1. SrZn2 [P6/mmm, hexagonal], pressure: 3 GPa: DFT (PBEsol) (remark: doubtful) density of states N(E) averaged over approximately EF ± 0.2 eV 0.723 states/eV per atom
2. NdRu3Si2 [P6/mmm, hexagonal]: DFT (PBEsol) density of states N(E) averaged over approximately EF ± 0.2 eV 0.934 states/eV per atom
3. tantalum heminitride [I41/amd, tetragonal]: DFT (PBE) density of states N(E) averaged over approximately EF ± 0.2 eV 0.391 states/eV per atom
4. MoTi3NbN5 [I4mm]: DFT-LDA density of states N(E) averaged over approximately EF ± 0.2 eV 0.486 states/eV per atom